| crystal | space group | system | method | result |
|---|---|---|---|---|
| hexagonal Ni₂Si | - | - | r2SCAN | electronic density of states near the Fermi level (within about 0.2 eV) 0.538 states/eV per atom |
| Ga₂SSe | P6₃mc, #186 | under biaxial strain of +0.75% in the (0001) plane | HSE06@PBE | calculated smallest valence-to-conduction band gap at the same k-point 1.806 eV |
| Mg2SnGeO6 | R3 | - | LDA | average volume per atom 10.2 Å³ per atom |
| Gd₂N₃Ti | Immm, #71 | under biaxial strain of -2% in the (100) plane | PBEsol | average volume per atom 12.5 Å³ per atom |